* GeZrO$_{4}$ (R$\bar{3}$m): MACE-MPA-0+D3(BJ) (machine-learned potential) (remark: doubtful: it relaxed to a cell whose proportions differ from the given one's by over 8%) formation energy per atom -2.41 eV atom⁻¹